LaC (C2/m, no. 12) was studied in r2SCAN+rVV10, where its imaginary dielectric function ε2 (interband only) at 3 eV equals 3.8 and its imaginary dielectric function ε2 (interband only) at 5 eV equals 5.6.
Sc2Au2Zn (P4/mbm) was studied in DFT-r2SCAN, where its imaginary dielectric function ε2 (interband only) at 3 eV equals 8.5 and its imaginary dielectric function ε2 (interband only) at 5 eV equals 5.3.
Within DFT-r2SCAN, PtPdRhZr (Pmmm, no. 47) is found to have an imaginary dielectric function ε2 (interband only) at 0.5 eV of 20, an imaginary dielectric function ε2 (interband only) at 0.75 eV of 24, an imaginary dielectric function ε2 (interband only) at 1 eV of 22, an imaginary dielectric function ε2 (interband only) at 1.25 eV of 18, an imaginary dielectric function ε2 (interband only) at 1.5 eV of 16 and an imaginary dielectric function ε2 (interband only) at 2 eV of 31.
Within DFT-r2SCAN, Zn8ScY3 (R3m, no. 160) is found to have an imaginary dielectric function ε2 (interband only) at 0.5 eV of 80, an imaginary dielectric function ε2 (interband only) at 0.75 eV of 77, an imaginary dielectric function ε2 (interband only) at 1 eV of 51, an imaginary dielectric function ε2 (interband only) at 1.25 eV of 31, an imaginary dielectric function ε2 (interband only) at 1.5 eV of 25 and an imaginary dielectric function ε2 (interband only) at 2 eV of 13.
CuRh2Mg8 (C2/m, no. 12) was studied in DFT-r2SCAN, where its imaginary dielectric function ε2 (interband only) at 0.5 eV equals 68, its imaginary dielectric function ε2 (interband only) at 0.75 eV equals 57, its imaginary dielectric function ε2 (interband only) at 1 eV equals 33, its imaginary dielectric function ε2 (interband only) at 1.25 eV equals 27, its imaginary dielectric function ε2 (interband only) at 1.5 eV equals 20 and its imaginary dielectric function ε2 (interband only) at 2 eV equals 18.
Within DFT-r2SCAN, Pt6IrRh5 (Immm, no. 71) is found to have an imaginary dielectric function ε2 (interband only) at 3 eV of 13 and an imaginary dielectric function ε2 (interband only) at 5 eV of 4.0.
Within DFT-r2SCAN, Ga2AuNiSr (P4/nmm, no. 129) is found to have an imaginary dielectric function ε2 (interband only) at 3 eV of 7.0 and an imaginary dielectric function ε2 (interband only) at 5 eV of 5.6.
Within DFT-r2SCAN, In2Ta3TiC2 (P3m1, no. 156) is found to have an imaginary dielectric function ε2 (interband only) at 3 eV of 19 and an imaginary dielectric function ε2 (interband only) at 5 eV of 14.
Within DFT-r2SCAN, Sn5GaAu4 (Immm, no. 71) is found to have an imaginary dielectric function ε2 (interband only) at 0.5 eV of 99, an imaginary dielectric function ε2 (interband only) at 0.75 eV of 73, an imaginary dielectric function ε2 (interband only) at 1 eV of 68, an imaginary dielectric function ε2 (interband only) at 1.25 eV of 48, an imaginary dielectric function ε2 (interband only) at 1.5 eV of 34 and an imaginary dielectric function ε2 (interband only) at 2 eV of 18.
Within r2SCAN+U, KPu2F6 (I4/mmm) is found to have an imaginary dielectric function ε2 (interband only) at 3 eV of 0.65 and an imaginary dielectric function ε2 (interband only) at 5 eV of 0.40.
AlB2-type Ga2Ca was studied in DFT-r2SCAN, where its imaginary dielectric function ε2 (interband only) at 3 eV equals 11 and its imaginary dielectric function ε2 (interband only) at 5 eV equals 6.9.
Within DFT-r2SCAN, MgLi2SbS4 (Imma, no. 74) is found to have an imaginary dielectric function ε2 (interband only) at 0.5 eV of 2.0, an imaginary dielectric function ε2 (interband only) at 0.75 eV of 0.12, an imaginary dielectric function ε2 (interband only) at 1 eV of 0.06, an imaginary dielectric function ε2 (interband only) at 1.25 eV of 0.60, an imaginary dielectric function ε2 (interband only) at 1.5 eV of 1.0 and an imaginary dielectric function ε2 (interband only) at 2 eV of 1.5.